Calculated properties

crystal, symmetry, system, theory, remark, result
ordered Ga0.875Al0.125As, F-43m, "yttrium dopant on a gallium site (YGa), ordered alloy, Wyckoff 24g, coordinated by 4 As at an average distance of 2.46 Å, most favourable growth limit, chemical potentials relative to the elemental phases of -2.73 eV (Y) and 0 eV (Ga)", r2SCAN with HSE06 band edges, not checked against measurements, ΔEf(q = 0) with the Fermi energy at the VBM 2.33 eV; formation energy (EF = Eg/2) 2.33 eV
the reaction O2* → 2 O* on Rh(211) precovered with 1.7 acac per nm², -, "1.78 nm² cell, acac: acetylacetonate", harmonic transition-state theory on optB88-vdW//rev-vdW-DF2, the same calculation in rev-vdW-DF2 missed its lab check on clean surfaces' barriers, "log10 of the site-normalized backward rate constant in s⁻¹ at unit coverages, 300 °C -9.7"
RuSi, Pm-3m, "Rh migration by the vacancy mechanism, on Si's site, paired with a vacancy of Si, rich limits set by the pure elements or spontaneous vacancies, ignoring other compounds", RPBE on r2SCAN geometries, the same calculation in r2SCAN missed its lab check; an upper bound; diffusion in real samples may be far faster, "activation energy of diffusion with equilibrium vacancies, Ru-rich 1.90 eV; activation energy of diffusion with equilibrium vacancies, Si-rich 2.37 eV"
rutile GeO2, P42/mnm, "Sb on Ge's site next to a vacancy of Ge, charge -2, spin 1/2, about C1 symmetry, nucleus: O with 3 Ge at 1.86 to 1.92 Å, 2.56 Å from the atom with the most spin", DD-PBE0 on HSE06 geometries, -, isotropic ¹⁷O hyperfine constant A_iso -4.33 MHz; ¹⁷O dipolar hyperfine coupling T (A∥ = a_iso + 2T) -4.10 MHz; ¹⁷O quadrupole coupling constant 7.60 MHz; local spin population from Voronoi analysis 0.019 electrons
monoclinic HfO2, P21/c, "calcium dopant on a hafnium site next to a tin dopant on a hafnium site (CaHf–SnHf), charge -1, spin 1/2, about C1 symmetry, nucleus: Sn with 6 O at 2.00 to 2.13 Å, part of the defect, 2.0 Å from the atom with the most spin", HSE06, this charge is never the stable one; the isotropic part lacks core polarization, A(¹¹⁹Sn) principal value (smallest in magnitude) 129 MHz; intermediate-magnitude principal value of the ¹¹⁹Sn hyperfine tensor 132 MHz; largest-magnitude principal value of the ¹¹⁹Sn hyperfine tensor 149 MHz
ZnS, F-43m, "Te_S at the (111) intrinsic stacking fault, net charge 0 e", r2SCAN, not checked against measurements, "segregation energy at the site closest to the fault plane (negative = bound) -0.003 eV; minimum segregation energy among sites near the fault, negative if attractive -0.005 eV; change in fault energy per 1% of sites, estimated for a dilute random solid solution 0.2 mJ/m²"
AlN, -, "hafnium dopant on an aluminum site next to a silicon dopant on an aluminum site (HfAl–SiAl), charge -1, spin 1/2, about Cs symmetry, nucleus: N with 1 Si at 1.87 Å and 3 Al at 1.90 to 1.92 Å, 3.95 Å from the atom with the most spin, mean of 2 alike", HSE06, -, nitrogen-14 hyperfine interaction tensor eigenvalue closest to zero 10.9 MHz; principal component of A(¹⁴N) with the second-largest magnitude 11.1 MHz; A(¹⁴N) principal value (largest in magnitude) 14.3 MHz; core polarisation term of the ¹⁴N isotropic HFCC -0.69 MHz
"thermal ALD of Al3Ti on Al-terminated Al3Ti(110) from Ti(N(CH3)2)2Cl2, then Al(CH3CH(CH2)CH3)3", -, "doses: 10 Pa for 2 s then 100 Pa for 10 s, with 5 s purges", a mean-field microkinetic model on r2SCAN+rVV10//rev-vdW-DF2 (worse than guessing on published processes), "this model missed its lab check; growth from the precursor alone may be false; the model has no sink for the precursor's carbon, so any that stays limits growth; saturation is unsure, as dense layers rebuild the surface; the cycles deposit an excess of the co-reactant's metal, with solid AlN favoured; the co-reactant alone keeps depositing its own metal; not yet steady", net Al deposition per ALD cycle at 200 °C 14 atoms/nm²; net Ti deposition per ALD cycle at 200 °C 0.083 atoms/nm²; net Al deposition per ALD cycle at 300 °C 960 atoms/nm²; net Ti deposition per ALD cycle at 300 °C 0.022 atoms/nm²
"Ga(CH3)3 + CH3C(O)OH → Ga(CH3C(O)O)(CH3)2 + CH4 (protonolysis, gas phase)", -, -, transition-state theory with Eckart tunneling on ωB97M-V//ωB97X-D3(BJ), "this method missed its lab check on rates; overstated, as the saddle lies below the reactants", log10 of the high-pressure-limit rate constant (cm³ molecule⁻¹ s⁻¹) at 100 °C -11.4; log10 of the high-pressure-limit rate constant (cm³ molecule⁻¹ s⁻¹) at 200 °C -12.1; log10 of the high-pressure-limit rate constant (cm³ molecule⁻¹ s⁻¹) at 300 °C -12.5; log10 of the high-pressure-limit rate constant (cm³ molecule⁻¹ s⁻¹) at 400 °C -12.8
the reaction SiHOC(CH3)(CHC(CH3)(O))* → SiOC(CH3)(CHC(CH3)(O))* + H* on Sc/Si-terminated ScSi(010) (axes c < a < b), -, -, harmonic transition-state theory on r2SCAN+rVV10//rev-vdW-DF2, "the same calculation in rev-vdW-DF2 missed its lab check on barriers; the barrier may be too low, as DFT didn't follow the whole path", "lg(k_fwd/s⁻¹) at 200 °C 4.7; lg(k_fwd/s⁻¹) at 300 °C 6.3; lg(k_fwd/s⁻¹) at 400 °C 7.3; log10 of the site-normalized backward rate constant in s⁻¹ at unit coverages, 300 °C 6.0"
a-In-Ga-O (cation ratio In:Ga = 3:1), -, "O atom (bonded to 2 In and 1 Ga; 2.57 Å from the defect) (the higher in shift of 2 such) at interstitial H (charge +1; as a hydroxyl; nearest metals In at 2.7 Å, In at 2.7 Å, In at 2.8 Å, Ga at 3.1 Å and In at 3.5 Å)", r2SCAN, "not checked against measurements; a learned potential made the glass; without the cell's charged background, about 0.2 eV higher per unit of positive charge; with the core hole its sign may differ", initial-state O 1s core-level binding energy shift relative to the O average in the defect-free film 0.07 eV; defect-induced initial-state shift in the O 1s binding energy of the same atom 0.20 eV
MgZnSe2, P-4m2, "K on Zn's site, an ordered alloy", DD-RSH-CAM, a lower state may be missing; this method missed its lab check, trap level Et − Ev (+2/+1) 0.31 eV; trap depth Ec − Et (+2/+1) 3.44 eV